gaseous NbCl4(OiPr), name: tetrachloro(isopropoxo)niobium by ωB97M-V//ωB97X-D3(BJ) → anion relaxation energy (E_relaxed − E_neutral geometry) -1.01 eV